Computed values

At the DFT-r2SCAN level, Ru3Pt (P-6m2) shows a crystallographic density D_x of 14.81 g/cm^3, a formation energy ΔE_cp relative to the most competing phases of 22 meV atom⁻¹, a cohesive energy of 6.14 eV atom⁻¹ and a density of states at the Fermi energy of 0.76 per eV per atom.
At the r²SCAN+U level, Mg2MnF6 (P-31m) shows an incompressibility of 95 GPa.
According to DFT-r2SCAN, AgZnGaTe3 (Cm) has a crystallographic density D_x of 5.77 g/cm^3, a formation energy ΔE_cp relative to the most competing phases of 17 meV atom⁻¹ and a cohesive energy of 2.73 eV atom⁻¹.
According to DFT-r2SCAN, MnFeGa (P63/mmc) has a mean atomic volume of 13.3 Å³ per atom.